crystal & case & functional & remark & result \\
\hline
clean Ru(0001) & reaction Ru(tmm)(CO)3 → Ru(tmm)(CO)2* + CO* (Ru(tmm)(CO)3 = tricarbonyl(trimethylenemethane)ruthenium) at a full inhibitor layer of methanethiol (bound by MeSH → CH3S* + ½ H2; 6.3 per nm²), less one molecule per cell,, 1.57 nm² supercell & rev-vdW-DF2//r2SCAN+rVV10 & not checked against measurements; a spectator ligand has slipped on or left its metal; the inhibitors move aside, over an unknown barrier & energy change of reaction from isolated reactants to adsorbed products -1.35 eV \\
Hf₂Si₂O₅N₂ (amorphous) & reaction Si-N + H2O → Si-OH + H-N of one molecule with one Si-N bond, one representative scissile bond of 1.69 Å making angles of 120° and 151° at N, first shells: 2 O and 2 N around the attacked Si, 3 Si around the leaving N & r2SCAN on r2SCAN+rVV10 geometries & the same calculation in r2SCAN+rVV10 missed its lab check on reaction energies; a learned potential made the glass; other bonds change too; the search is unsure in glasses with a metal; the attacked bond doesn't fully break & reaction energy relative to the gas-phase molecule and the pristine glass (negative = exothermic) 1.08 eV \\
the reaction Rh(Cp)* + H* → Rh* + CpH* on Rh(211) & - & rev-vdW-DF2 & this method puts whole depositions too far uphill & ΔE_rxn (species adsorbed separately) 0.42 eV \\
amorphous TiO₂ with 4.1 OH/nm² & reaction [C6H6N]* + TiCl4 → Cl* + [C6H6N]TiCl3 at a full inhibitor layer of aniline (bound by aniline + OH* → C6H6N* + H2O; 2.7 per nm²), 1.46 nm² supercell & rev-vdW-DF2//r2SCAN+rVV10 & not checked against measurements; in the adsorbed product the ligand only bridges to the surface; one patch of a glass that a learned potential made & energy change of reaction from isolated reactants to adsorbed products -0.88 eV \\
Me-amd* + HCOOH* → HMe-amd* + HCOO* on the Ir(111) surface & HMe-amd: N,N'-dimethylacetamidine, Me-amd: N,N'-dimethylacetamidinate & rev-vdW-DF2 & not checked against measurements & ΔE_rxn (species adsorbed separately) -0.48 eV \\
reaction Al(CH3CH(CH2)CH3)2(CH2CHCH2)* → Al(CH3CH(CH2)CH3)(CH2CHCH2)* + CH3CH(CH2)CH3* on Al/Co-terminated CoAl(110) & - & rev-vdW-DF2 & this method puts whole depositions too far uphill; a bond is so stretched that an adsorbate may be little more than its pieces; the program warned about an electronic state & ΔE_rxn (species adsorbed separately) -0.31 eV \\
reaction CHC* → CH* + C* on Si-terminated HfSi(210) (axes b < c < a) & - & RPBE//rev-vdW-DF2 & not checked against measurements; the surface itself rearranges & ΔE_rxn (species adsorbed separately) 0.67 eV \\
amorphous Ta2O5 with 4.7 OH per nm² & reaction Ru(EtCp)2 → Ru(EtCp)* + EtCp* (Ru(EtCp)2 = bis(ethylcyclopentadienyl)ruthenium), 1.27 nm² cell & ωB97M-V//r2SCAN+rVV10 & not checked against measurements; one patch of a glass that a learned potential made; the slab has a lower form & energy change of reaction from isolated reactants to adsorbed products 1.19 eV \\
the reaction Al(CH3CH(CH2)CH3)F* → AlF* + CH3CH(CH2)CH3* on Al-terminated RuAl(100) & - & r2SCAN+rVV10//rev-vdW-DF2 & this method puts whole depositions too far uphill & ΔE_rxn (species adsorbed separately) 0.72 eV \\
decomposition of COOH* to CO* + OH* on the Si-terminated (101̄1) facet of hexagonal-phase MoSi₂ & - & RPBE//rev-vdW-DF2 & not checked against measurements; the surface itself rearranges & ΔE_rxn (species adsorbed separately) -1.05 eV \\
amorphous SiO₂ with 4.1 OH/nm² & reaction [C2H3O2]* + Ru(PhEt)(Et-chd) → [C2H3O2]Ru(PhEt)* + Et-chd (Ru(PhEt)(Et-chd) = (1-ethyl-1,4-cyclohexadiene)(ethylbenzene)ruthenium) at a full inhibitor layer of acetic acid (bound by AcOH + OH* → C2H3O2* + H2O; 3.4 per nm²), 1.45 nm² supercell & optB88-vdW//r2SCAN+rVV10 & not checked against measurements; one patch of a glass that a learned potential made; the slab has a lower form & net reaction energy with reactants and products at infinite separation 1.93 eV \\
CH₂NH* → CHNH* + H* on Mo(111) & - & rev-vdW-DF2 & not checked against measurements & ΔE_rxn (species adsorbed separately) -0.07 eV \\
pristine α-Al₂O₃(0001) & etch step *OH + *OH → *O + H2O(g) (H2O forming from OH and a neighbouring OH; once the site has reacted with 2 HBr), 1.37 nm² surface cell & RPBE//r2SCAN+rVV10 & not checked against measurements; the initial surface may have a lower form & reaction energy E_rxn with the separated products as the final state 1.60 eV \\
otherwise H-covered 4H-SiC(0001) & reaction CH3* + H* → CH4(g) (recombinative desorption) at two neighbouring top atoms (Si-CH3 and Si-H), 0.98 nm² cell & HSE06-D3(BJ)//r2SCAN+rVV10 & not checked against measurements & energy of reaction including desorption of the gaseous product 3.19 eV; reaction energy (to the adsorbed products, before desorption) 3.38 eV \\
O-precovered W(110) (θ = 0.5 ML, threefold hollows, 2×1 structure) & reaction HfCl4 → HfCl3* + Cl*, 1.13 nm² supercell & r2SCAN+rVV10 & not checked against measurements & energy change of reaction from isolated reactants to adsorbed products -2.35 eV \\
ZrO₂ (amorphous) & reaction Zr-O + NH3 → Zr-NH2 + H-O of one molecule with one Zr-O bond, for cleavage of one 2.02 Å bond selected for a low transition-state energy, where the attacked Zr has 6 O neighbors and the departing O has 3 Zr neighbors, with angles of 130° and 132° to the bond at that O & rev-vdW-DF2 on r2SCAN+rVV10 geometries & the same calculation in r2SCAN+rVV10 missed its lab check on reaction energies; a learned potential made the glass; other bonds change too; the search is unsure in glasses with a metal; the attacked bond doesn't fully break & reaction energy relative to the gas-phase molecule and the pristine glass (negative = exothermic) 0.47 eV \\
step in which adsorbed NH₃ and adsorbed F react to give adsorbed NH₂ and adsorbed HF on Al/Ir-terminated IrAl(110) & - & RPBE//rev-vdW-DF2 & not checked against measurements & ΔE_rxn (species adsorbed separately) 0.89 eV \\
amorphous SiO2 with one OH group to six Si (modelled as Si36O75H6) & reaction Si-OH + HCl → Si-Cl + H2O of one molecule with one Si-OH bond, at one 1.62 Å bond picked as typical, with the attacked Si bonded to 4 O, and the leaving O to 1 H and 1 Si at an angle of 114° to the bond & r2SCAN+rVV10 & this method missed its lab check on reaction energies; the glass is a bond-switching model & reaction energy E_rxn (w.r.t. the isolated molecule and bare glass, by-product outgassed, negative if downhill) 0.33 eV \\
OSiO_ad → SiO_ad + O_ad on δ-Ni₂Si (100) (Ni-terminated, axes b < a < c) & - & optB88-vdW//rev-vdW-DF2 & not checked against measurements & ΔE_rxn (species adsorbed separately) 0.43 eV \\
H-terminated Si(100)-(2×1), one H per surface dimer atom & reaction Si-H* + Hacac → Si-acac* + H2 (Hacac = acetylacetone (enol)), 1.18 nm² supercell & HSE06-D3(BJ)//r2SCAN+rVV10 & not checked against measurements & energy change of reaction from isolated reactants to adsorbed products -0.38 eV; net reaction energy with reactants and products at infinite separation -0.29 eV; energy required to desorb the gaseous product 0.09 eV \\
AlH₃I* + TiI₃* -> TiHI₃* + AlH₂I* on γ-TiAl(110) with Al termination & - & optB88-vdW//rev-vdW-DF2 & this method puts whole depositions too far uphill; a bond is so stretched that an adsorbate may be little more than its pieces & ΔE_rxn (species adsorbed separately) -0.21 eV \\
the reaction CCN* → CN* + C* on Si-terminated PtSi(011) (axes b < a < c) & - & rev-vdW-DF2 & not checked against measurements & ΔE_rxn (species adsorbed separately) 0.99 eV \\
MoO₂(NH)* decomposition to MoO(NH)* + O* over Mo/N-terminated β-Mo₂N(001) & - & r2SCAN+rVV10//rev-vdW-DF2 & this method puts whole depositions too far uphill & ΔE_rxn (species adsorbed separately) 0.23 eV \\
Cu–I bond scission of CuI* to Cu* + I* over Cu(111) & - & RPBE//rev-vdW-DF2 & this method puts whole depositions too far uphill & ΔE_rxn (species adsorbed separately) 0.04 eV \\
reaction Al(N(CH3)2)(dmap)* → Al(dmap)* + N(CH3)2* on Al-terminated θ-CuAl2(001) & dmap: 1-dimethylamino-2-propoxide & RPBE//rev-vdW-DF2 & this method puts whole depositions too far uphill & ΔE_rxn (species adsorbed separately) 0.04 eV \\
reaction Me-amd* → CH3NC(CH2)NCH3* + H* on Si-terminated MnP-type RhSi(011) (axes b < a < c) & Me-amd: N,N'-dimethylacetamidinate & rev-vdW-DF2 & not checked against measurements & ΔE_rxn (species adsorbed separately) 0.67 eV \\
the reaction Al(C2H5)2F* → Al(C2H5)F* + C2H5* on Al-terminated Al3Ta(110) & - & rev-vdW-DF2 & this method puts whole depositions too far uphill & ΔE_rxn (species adsorbed separately) 0.23 eV \\
ZrF₄ (β polymorph), (100) surface & ligand transfer F* + SiCl4 → Cl* + SiFCl3, which hands Cl to a top Zr atom (originally bonded to 6 F), 1.54 nm² surface cell & rev-vdW-DF2//r2SCAN+rVV10 & not checked against measurements; the product has a lower form & reaction energy ΔE = E(separated products) − E(separated reactants) 0.14 eV; ΔE_des of the gaseous product 0.54 eV \\
reaction star-C4* → CCC* + C* on Ru/Si-terminated CsCl-type RuSi(110) & star-C4: three bare carbon atoms around a fourth & rev-vdW-DF2 & not checked against measurements & ΔE_rxn (species adsorbed separately) -0.11 eV \\
model native oxide of W: a-WO₃, 4.1 OH nm⁻² & reaction O-H* + HfI4 → O-HfI3* + HI, 1.46 nm² supercell & optB88-vdW//r2SCAN+rVV10 & not checked against measurements; one patch of a glass that a learned potential made & energy change of reaction from isolated reactants to adsorbed products -1.35 eV; net reaction energy with reactants and products at infinite separation -0.90 eV; energy required to desorb the gaseous product 0.45 eV \\
reaction SiH2OCH3* → SiHOCH3* + H* on Si-terminated ZrSi2(021) (axes c < a < b) & - & optB88-vdW//rev-vdW-DF2 & not checked against measurements & ΔE_rxn (species adsorbed separately) 0.00 eV \\
HI_ads + O_ads -> OH_ads + I_ads on Al₃Sc(111) (mixed Al/Sc-terminated) & - & r2SCAN+rVV10//rev-vdW-DF2 & not checked against measurements & ΔE_rxn (species adsorbed separately) -0.83 eV \\